First-principles data

- KNbTe2 (P-6m2): PBEsol modulus of rigidity (Hill average) 27.10 GPa, Young's modulus (Voigt–Reuss–Hill average) 68.34 GPa, elastic stiffness c11 86.36 GPa, elastic stiffness c12 30.71 GPa, elastic stiffness c13 26.72 GPa
- TiPt2 (Immm): PET-MAD-S 1.6 (machine-learned potential) modulus of rigidity (Hill average) 75.34 GPa, Young's modulus (Voigt–Reuss–Hill average) 199.7 GPa, ν (Hill average) 0.325, speed of sound (longitudinal, polycrystalline) 4.291 km/s, v_t (polycrystal) 2.183 km/s, Debye characteristic temperature from elastic data 293.2 K
- Cs3Au3P2 (R-3m): PET-OMat-S (machine-learned potential) modulus of rigidity (Hill average) 4.24 GPa, Young's modulus (Voigt–Reuss–Hill average) 11.84 GPa, elastic stiffness c11 24.32 GPa, elastic stiffness c12 13.69 GPa, elastic stiffness c13 13.30 GPa, elastic stiffness c33 48.29 GPa
- Cd3Hg2Te5 (Imm2): PET-OMat-S+D3(BJ) (machine-learned potential) modulus of rigidity (Hill average) 10.88 GPa, Young's modulus (Voigt–Reuss–Hill average) 29.84 GPa, ν (Hill average) 0.371, speed of sound (longitudinal, polycrystalline) 2.851 km/s, v_t (polycrystal) 1.289 km/s, Debye characteristic temperature from elastic data 132.4 K
- Ca2SiO4 (P21/m): MACE-MPA-0 (machine-learned potential) modulus of rigidity (Hill average) 38.65 GPa, Young's modulus (Voigt–Reuss–Hill average) 102.4 GPa, ΔE (vs. Pnma phase) 37.48 meV per atom, ν (Hill average) 0.325, speed of sound (longitudinal, polycrystalline) 7.024 km/s, v_t (polycrystal) 3.575 km/s [measured: Ca2SiO4 (phase not stated): Young's modulus 140 GPa]
- PdIn2 (Fm-3m): PET-OMAD-S (machine-learned potential) modulus of rigidity (Hill average) 20.22 GPa, Young's modulus (Voigt–Reuss–Hill average) 56.03 GPa, elastic stiffness c11 108.3 GPa, elastic stiffness c12 68.45 GPa, elastic stiffness c44 20.41 GPa, ν (Hill average) 0.386
- Y3Co2Zn (P4/mmm): MACE-MPA-0 (machine-learned potential) modulus of rigidity (Hill average) 38.03 GPa, Young's modulus (Voigt–Reuss–Hill average) 98.11 GPa, elastic stiffness c11 136.0 GPa, elastic stiffness c12 48.58 GPa, elastic stiffness c13 51.38 GPa, elastic stiffness c33 126.6 GPa
- Cu2CdI4 (P-42m): PET-OMat-S (machine-learned potential) modulus of rigidity (Hill average) 9.47 GPa, Young's modulus (Voigt–Reuss–Hill average) 24.65 GPa, elastic stiffness c11 28.46 GPa, elastic stiffness c12 17.39 GPa, elastic stiffness c13 16.87 GPa, elastic stiffness c33 27.57 GPa
- TiTaWMo (Cmm2): EAM (force field) modulus of rigidity (Hill average) 86.23 GPa, Young's modulus (Voigt–Reuss–Hill average) 226.4 GPa, ν (Hill average) 0.313, speed of sound (longitudinal, polycrystalline) 5.001 km/s, v_t (polycrystal) 2.611 km/s, Debye characteristic temperature from elastic data 340.3 K
- AuAgIn (F-43m): PET-OMat-S (machine-learned potential) modulus of rigidity (Hill average) 0.59 GPa, Young's modulus (Voigt–Reuss–Hill average) 1.77 GPa, elastic stiffness c11 62.00 GPa, elastic stiffness c12 61.68 GPa, elastic stiffness c44 1.30 GPa, ν (Hill average) 0.495
- HgTlAlSeTe3 (P1): PET-OMAD-S (machine-learned potential) modulus of rigidity (Hill average) 14.20 GPa, Young's modulus (Voigt–Reuss–Hill average) 36.22 GPa, ν (Hill average) 0.275, speed of sound (longitudinal, polycrystalline) 2.607 km/s, v_t (polycrystal) 1.453 km/s, Debye characteristic temperature from elastic data 152.5 K
- In3TeS2 (C2/m): rVV10 modulus of rigidity (Hill average) 10.20 GPa, Young's modulus (Voigt–Reuss–Hill average) 27.07 GPa, highest Γ-point phonon frequency of the simulation cell 271.5 cm^-1, mixing enthalpy with respect to R-3m InTe and R-3m InS 11.35 meV per atom, ν (Hill average) 0.327
- Fe2CoPt3 (P2/m): PET-OMat-S (machine-learned potential) modulus of rigidity (Hill average) 87.03 GPa, Young's modulus (Voigt–Reuss–Hill average) 225.9 GPa, ν (Hill average) 0.298, speed of sound (longitudinal, polycrystalline) 4.473 km/s, v_t (polycrystal) 2.400 km/s, Debye characteristic temperature from elastic data 332.3 K
- InGa5As6 (P3m1): PBEsol modulus of rigidity (Hill average) 37.68 GPa, Young's modulus (Voigt–Reuss–Hill average) 94.78 GPa, elastic stiffness c11 119.1 GPa, elastic stiffness c12 43.32 GPa, elastic stiffness c13 29.64 GPa, elastic stiffness c33 143.3 GPa
- TiTaGe (Pmmn): PET-OMAD-S (machine-learned potential) modulus of rigidity (Hill average) 57.79 GPa, Young's modulus (Voigt–Reuss–Hill average) 153.6 GPa, ν (Hill average) 0.329, speed of sound (longitudinal, polycrystalline) 4.754 km/s, v_t (polycrystal) 2.402 km/s, Debye characteristic temperature from elastic data 313.9 K
- HfTa3Cr8 (P-4m2): PET-OMat-S (machine-learned potential) modulus of rigidity (Hill average) 84.63 GPa, Young's modulus (Voigt–Reuss–Hill average) 226.5 GPa, elastic stiffness c11 351.1 GPa, elastic stiffness c12 164.1 GPa, elastic stiffness c13 183.7 GPa, elastic stiffness c33 331.0 GPa
- Mg3CdZr4Zn4 (I4mm): SevenNet-l3i5 (machine-learned potential) (remark: doubtful: it relaxed to a cell whose proportions differ from the given one's by over 8%) modulus of rigidity (Hill average) 16.39 GPa, Young's modulus (Voigt–Reuss–Hill average) 45.29 GPa, highest Γ-point phonon frequency of the simulation cell 232.9 cm^-1, ν (Hill average) 0.381, speed of sound (longitudinal, polycrystalline) 3.900 km/s, v_t (polycrystal) 1.710 km/s
- Mg3HgSe4 (P-43m): PET-MAD-S 1.6 (machine-learned potential) modulus of rigidity (Hill average) 17.06 GPa, Young's modulus (Voigt–Reuss–Hill average) 45.64 GPa, elastic stiffness c11 60.01 GPa, elastic stiffness c12 40.30 GPa, elastic stiffness c44 24.64 GPa, ν (Hill average) 0.338
- KGeBi (R3m): SG4 modulus of rigidity (Hill average) 15.23 GPa, Young's modulus (Voigt–Reuss–Hill average) 37.97 GPa, elastic stiffness c11 53.56 GPa, elastic stiffness c12 16.79 GPa, elastic stiffness c13 11.94 GPa, elastic stiffness c33 39.92 GPa
- Sr2PdCuAs2 (P-6m2): PET-MAD-S 1.6 (machine-learned potential) modulus of rigidity (Hill average) 34.73 GPa, Young's modulus (Voigt–Reuss–Hill average) 88.29 GPa, elastic stiffness c11 130.2 GPa, elastic stiffness c12 60.81 GPa, elastic stiffness c13 31.96 GPa, elastic stiffness c33 88.88 GPa
- RbVOBr2Cl2 (C2): r2SCAN modulus of rigidity (Hill average) 4.56 GPa, Young's modulus (Voigt–Reuss–Hill average) 11.52 GPa, highest Γ-point phonon frequency of the simulation cell 1052 cm^-1, mixing enthalpy with respect to C2 RbVOBr4 and C2 RbVOCl4 6.550 meV per atom, ν (Hill average) 0.264, speed of sound (longitudinal, polycrystalline) 2.110 km/s
- InAl4Sb4P (Cm): PBEsol modulus of rigidity (Hill average) 29.21 GPa, Young's modulus (Voigt–Reuss–Hill average) 74.62 GPa, highest Γ-point phonon frequency of the simulation cell 391.9 cm^-1, mixing enthalpy with respect to Cm InAl4Sb5 and Cm InAl4P5 22.40 meV per atom, ν (Hill average) 0.277, theoretical Vickers hardness (H_v, empirical model) 4.411 GPa
- 2H-germanium carbide: PBEsol modulus of rigidity (Hill average) 154.2 GPa, Young's modulus (Voigt–Reuss–Hill average) 362.3 GPa, highest Γ-point phonon frequency of the simulation cell 753.6 cm^-1, mixing energy relative to Ge and C in the P63/mmc structure 342.4 meV per atom, ν (Hill average) 0.175, speed of sound (longitudinal, polycrystalline) 8.131 km/s
- Y4PbGe7 (Cm): MACE-MPA-0 (machine-learned potential) modulus of rigidity (Hill average) 29.90 GPa, Young's modulus (Voigt–Reuss–Hill average) 76.43 GPa, highest Γ-point phonon frequency of the simulation cell 197.6 cm^-1, mixing enthalpy with respect to Cmcm YGe2 and Cmcm YPb2 68.74 meV per atom, ν (Hill average) 0.278, speed of sound (longitudinal, polycrystalline) 3.872 km/s
- Sc2Au3In2 (R-3m): MACE-MPA-0 (machine-learned potential) modulus of rigidity (Hill average) 16.88 GPa, Young's modulus (Voigt–Reuss–Hill average) 46.91 GPa, elastic stiffness c11 111.1 GPa, elastic stiffness c12 66.20 GPa, elastic stiffness c13 51.10 GPa, elastic stiffness c33 86.55 GPa
- Ta8Au (I4/mmm): PET-OMat-S (machine-learned potential) modulus of rigidity (Hill average) 56.57 GPa, Young's modulus (Voigt–Reuss–Hill average) 154.6 GPa, elastic stiffness c11 251.8 GPa, elastic stiffness c12 162.6 GPa, elastic stiffness c13 166.7 GPa, elastic stiffness c33 240.4 GPa
- Hf4ZnAlN2 (P-6m2): SevenNet-0 (machine-learned potential) modulus of rigidity (Hill average) 55.66 GPa, Young's modulus (Voigt–Reuss–Hill average) 147.8 GPa, elastic stiffness c11 229.0 GPa, elastic stiffness c12 99.42 GPa, elastic stiffness c13 111.7 GPa, elastic stiffness c33 187.1 GPa
- Ta5V (P-3m1): SevenNet-0 (machine-learned potential) modulus of rigidity (Hill average) 17.19 GPa, Young's modulus (Voigt–Reuss–Hill average) 50.00 GPa, elastic stiffness c11 215.4 GPa, elastic stiffness c12 178.9 GPa, elastic stiffness c13 168.5 GPa, elastic stiffness c33 198.8 GPa
- CdHg2Zn2S5 (Imm2): PET-OMAD-S (machine-learned potential) modulus of rigidity (Hill average) 21.31 GPa, Young's modulus (Voigt–Reuss–Hill average) 57.65 GPa, ν (Hill average) 0.353, speed of sound (longitudinal, polycrystalline) 3.978 km/s, v_t (polycrystal) 1.898 km/s, Debye characteristic temperature from elastic data 224.8 K
- Mg2Au3Zn3 (Amm2): PET-MAD-S 1.6 (machine-learned potential) modulus of rigidity (Hill average) 29.05 GPa, Young's modulus (Voigt–Reuss–Hill average) 78.22 GPa, ν (Hill average) 0.346, speed of sound (longitudinal, polycrystalline) 3.456 km/s, v_t (polycrystal) 1.677 km/s, Debye characteristic temperature from elastic data 219.1 K
- Zr3VP4 (P3m1): PET-OMat-S (machine-learned potential) modulus of rigidity (Hill average) 78.90 GPa, Young's modulus (Voigt–Reuss–Hill average) 198.8 GPa, elastic stiffness c11 211.1 GPa, elastic stiffness c12 92.65 GPa, elastic stiffness c13 101.8 GPa, elastic stiffness c33 228.6 GPa
- Au2Cu3 (R-3m): MACE-MPA-0 (machine-learned potential) modulus of rigidity (Hill average) 37.22 GPa, Young's modulus (Voigt–Reuss–Hill average) 100.9 GPa, elastic stiffness c11 168.3 GPa, elastic stiffness c12 86.64 GPa, elastic stiffness c13 83.93 GPa, elastic stiffness c33 208.6 GPa